DFT results

## bare Ru(0001) versus methylated amorphous SiO2 (a model of SiOCH), with 2.8 Si-CH3 and 1.4 OH per nm², initial uptake of (1-ethyl-1,4-cyclohexadiene)(ethylbenzene)ruthenium after the inhibitor bis(dimethylamino)dimethylsilane (100 Pa; a full layer wherever it stays), precursor at 10 Pa
transition-state theory on r2SCAN+rVV10 (no better than guessing on published processes) results
remark: this method missed its lab check on sticking probabilities; first steps on ideal surfaces, not a film's selectivity; one patch of a glass that a learned potential made; the limits are for a further step that takes 1 s or no time; the slab may have a lower form; this approach missed its lab check on selectivity; uptake on Ru(0001) is rough; uptake on SiOCH may be too low
lower bound on log10(r_uptake on Ru(0001) / r_uptake on SiOCH) at 250 °C: -6.2
lower bound on log10(r_uptake on Ru(0001) / r_uptake on SiOCH) at 350 °C: -4.8
log10(uptake rate on Ru(0001) / uptake rate on SiOCH) at 250 °C, upper limit: -4.4
log10(uptake rate on Ru(0001) / uptake rate on SiOCH) at 350 °C, upper limit: -1.1